BiY$_{3}$Te$_{2}$ (space group Immm) | the Boltzmann equation for a metal (r2SCAN, scaled by Ziman's formula, with PBEsol's spin-orbit correction) | phonon-limited resistivity at 77 K by Ziman's formula in r2SCAN, with any correction for spin-orbit coupling 7.41 μΩ cm
CrB-type TaB, spin-orbit: if heavy | the Boltzmann equation for a metal (r2SCAN, scaled by Ziman's formula, with PBEsol's spin-orbit correction) | phonon-limited resistivity at 77 K by Ziman's formula in r2SCAN, with any correction for spin-orbit coupling 1.11 μΩ cm
Mo$_{2}$Ta (space group Cmcm) | the Boltzmann equation for a metal (r2SCAN, scaled by Ziman's formula, with PBEsol's spin-orbit correction) | phonon-limited resistivity at 77 K by Ziman's formula in r2SCAN, with any correction for spin-orbit coupling 0.57 μΩ cm
TlZr$_{2}$C (space group R$\bar{3}$m), spin-orbit: if heavy | the Boltzmann equation for a metal (r2SCAN, scaled by Ziman's formula, with PBEsol's spin-orbit correction) | phonon-limited resistivity at 77 K by Ziman's formula in r2SCAN, with any correction for spin-orbit coupling 2.44 μΩ cm
ordered Hf$_{1.5}$Zr$_{0.5}$B$_{3}$ (space group Amm2), spin-orbit: if heavy | the Boltzmann equation for a metal (r2SCAN, scaled by Ziman's formula, with PBEsol's spin-orbit correction) | phonon-limited resistivity at 77 K by Ziman's formula in r2SCAN, with any correction for spin-orbit coupling 1.44 μΩ cm
InRh$_{2}$Lu (space group Fm$\bar{3}$m), spin-orbit: if heavy | the Boltzmann equation for a metal (r2SCAN, scaled by Ziman's formula, with PBEsol's spin-orbit correction) | phonon-limited resistivity at 77 K by Ziman's formula in r2SCAN, with any correction for spin-orbit coupling 2.33 μΩ cm
Th$_{2}$YH$_{6}$ (space group Immm), spin-orbit: if heavy | the Boltzmann equation for a metal (r2SCAN, scaled by Ziman's formula, with PBEsol's spin-orbit correction) | phonon-limited resistivity at 77 K by Ziman's formula in r2SCAN, with any correction for spin-orbit coupling 1.70 μΩ cm
ordered Ta$_{0.5}$Nb$_{0.5}$Zn$_{2}$Ga (space group P4/mmm), spin-orbit: if heavy | the Boltzmann equation for a metal (r2SCAN, scaled by Ziman's formula, with PBEsol's spin-orbit correction) | phonon-limited resistivity at 77 K by Ziman's formula in r2SCAN, with any correction for spin-orbit coupling 1.01 μΩ cm
Al$_{4}$PtSrSi$_{2}$ (space group P4/mmm), spin-orbit: if heavy | the Boltzmann equation for a metal (r2SCAN, scaled by Ziman's formula, with PBEsol's spin-orbit correction) | phonon-limited resistivity at 77 K by Ziman's formula in r2SCAN, with any correction for spin-orbit coupling 3.63 μΩ cm
Al$_{2}$IrOs (space group Fm$\bar{3}$m), spin-orbit: if heavy | the Boltzmann equation for a metal (r2SCAN, scaled by Ziman's formula, with PBEsol's spin-orbit correction) | phonon-limited resistivity at 77 K by Ziman's formula in r2SCAN, with any correction for spin-orbit coupling 1.05 μΩ cm
ReWV$_{3}$ (space group I4mm), spin-orbit: if heavy | the Boltzmann equation for a metal (r2SCAN, scaled by Ziman's formula, with PBEsol's spin-orbit correction) | phonon-limited resistivity at 77 K by Ziman's formula in r2SCAN, with any correction for spin-orbit coupling 0.75 μΩ cm
Lu$_{2}$SbTe (space group R$\bar{3}$m), spin-orbit: if heavy | the Boltzmann equation for a metal (r2SCAN, scaled by Ziman's formula, with PBEsol's spin-orbit correction) | phonon-limited resistivity at 77 K by Ziman's formula in r2SCAN, with any correction for spin-orbit coupling 4.44 μΩ cm
Lu3As2Se (space group I4/mmm), spin-orbit: if heavy | the Boltzmann equation for a metal (r2SCAN, scaled by Ziman's formula, with PBEsol's spin-orbit correction) | phonon-limited resistivity at 77 K by Ziman's formula in r2SCAN, with any correction for spin-orbit coupling 3.04 μΩ cm
Sc4SbS3 (space group P63/mmc) | the Boltzmann equation for a metal (r2SCAN, scaled by Ziman's formula, with PBEsol's spin-orbit correction) | phonon-limited resistivity at 77 K by Ziman's formula in r2SCAN, with any correction for spin-orbit coupling 8.80 μΩ cm
Hf$_{2}$CN (space group Fd$\bar{3}$m), spin-orbit: if heavy | the Boltzmann equation for a metal (r2SCAN, scaled by Ziman's formula, with PBEsol's spin-orbit correction) | phonon-limited resistivity at 77 K by Ziman's formula in r2SCAN, with any correction for spin-orbit coupling 1.15 μΩ cm
AlOs$_{4}$Zr$_{3}$ (space group R$\bar{3}$m), spin-orbit: if heavy | the Boltzmann equation for a metal (r2SCAN, scaled by Ziman's formula, with PBEsol's spin-orbit correction) | phonon-limited resistivity at 77 K by Ziman's formula in r2SCAN, with any correction for spin-orbit coupling 2.37 μΩ cm
Sn$_{4}$PdNi$_{2}$ (space group C2/m), spin-orbit: if heavy | the Boltzmann equation for a metal (r2SCAN, scaled by Ziman's formula, with PBEsol's spin-orbit correction) | phonon-limited resistivity at 77 K by Ziman's formula in r2SCAN, with any correction for spin-orbit coupling 2.69 μΩ cm
Ta$_{3}$BC$_{2}$ (space group P$\bar{3}$m1), spin-orbit: if heavy | the Boltzmann equation for a metal (r2SCAN, scaled by Ziman's formula, with PBEsol's spin-orbit correction) | phonon-limited resistivity at 77 K by Ziman's formula in r2SCAN, with any correction for spin-orbit coupling 3.14 μΩ cm
Au$_{4}$HfSc (space group C2/m), spin-orbit: if heavy | the Boltzmann equation for a metal (r2SCAN, scaled by Ziman's formula, with PBEsol's spin-orbit correction) | phonon-limited resistivity at 77 K by Ziman's formula in r2SCAN, with any correction for spin-orbit coupling 4.79 μΩ cm
AuMg$_{5}$Ca (space group Cmcm), spin-orbit: if heavy | the Boltzmann equation for a metal (r2SCAN, scaled by Ziman's formula, with PBEsol's spin-orbit correction) | phonon-limited resistivity at 77 K by Ziman's formula in r2SCAN, with any correction for spin-orbit coupling 2.16 μΩ cm
HfB (space group R$\bar{3}$m), spin-orbit: if heavy | the Boltzmann equation for a metal (r2SCAN, scaled by Ziman's formula, with PBEsol's spin-orbit correction) | phonon-limited resistivity at 77 K by Ziman's formula in r2SCAN, with any correction for spin-orbit coupling 2.60 μΩ cm
CaRhIr (space group Imma), spin-orbit: if heavy | the Boltzmann equation for a metal (r2SCAN, scaled by Ziman's formula, with PBEsol's spin-orbit correction) | phonon-limited resistivity at 77 K by Ziman's formula in r2SCAN, with any correction for spin-orbit coupling 18.84 μΩ cm
Pt$_{3}$RhW$_{2}$ (space group Pmm2), spin-orbit: if heavy | the Boltzmann equation for a metal (r2SCAN, scaled by Ziman's formula, with PBEsol's spin-orbit correction) | phonon-limited resistivity at 77 K by Ziman's formula in r2SCAN, with any correction for spin-orbit coupling 2.26 μΩ cm
Hf$_{2}$B$_{2}$N (space group R$\bar{3}$m), spin-orbit: if heavy | the Boltzmann equation for a metal (r2SCAN, scaled by Ziman's formula, with PBEsol's spin-orbit correction) | phonon-limited resistivity at 77 K by Ziman's formula in r2SCAN, with any correction for spin-orbit coupling 1.08 μΩ cm
Be$_{2}$PtPd (space group Fm$\bar{3}$m), spin-orbit: if heavy | the Boltzmann equation for a metal (r2SCAN, scaled by Ziman's formula, with PBEsol's spin-orbit correction) | phonon-limited resistivity at 77 K by Ziman's formula in r2SCAN, with any correction for spin-orbit coupling 1.09 μΩ cm
PaTh$_{3}$C$_{4}$ (space group R$\bar{3}$m), spin-orbit: if heavy | the Boltzmann equation for a metal (r2SCAN, scaled by Ziman's formula, with PBEsol's spin-orbit correction) | phonon-limited resistivity at 77 K by Ziman's formula in r2SCAN, with any correction for spin-orbit coupling 5.68 μΩ cm
Al$_{5}$ZrHfSi (space group Imm2) | the Boltzmann equation for a metal (r2SCAN, scaled by Ziman's formula, with PBEsol's spin-orbit correction) | phonon-limited resistivity at 77 K by Ziman's formula in r2SCAN, with any correction for spin-orbit coupling 1.41 μΩ cm
ordered TaW$_{0.5}$Mo$_{1.5}$N (space group P4mm), spin-orbit: if heavy | the Boltzmann equation for a metal (r2SCAN, scaled by Ziman's formula, with PBEsol's spin-orbit correction) | phonon-limited resistivity at 77 K by Ziman's formula in r2SCAN, with any correction for spin-orbit coupling 2.04 μΩ cm
Hf$_{3}$SiN (space group Cmcm) | the Boltzmann equation for a metal (r2SCAN, scaled by Ziman's formula, with PBEsol's spin-orbit correction) | phonon-limited resistivity at 77 K by Ziman's formula in r2SCAN, with any correction for spin-orbit coupling 4.06 μΩ cm
Mg3Ta4ReAu4 (space group P4/mmm), spin-orbit: if heavy | the Boltzmann equation for a metal (r2SCAN, scaled by Ziman's formula, with PBEsol's spin-orbit correction) | phonon-limited resistivity at 77 K by Ziman's formula in r2SCAN, with any correction for spin-orbit coupling 8.68 μΩ cm
Au$_{2}$Pd$_{7}$Sc$_{3}$ (space group P4/mmm), spin-orbit: if heavy | the Boltzmann equation for a metal (r2SCAN, scaled by Ziman's formula, with PBEsol's spin-orbit correction) | phonon-limited resistivity at 77 K by Ziman's formula in r2SCAN, with any correction for spin-orbit coupling 0.93 μΩ cm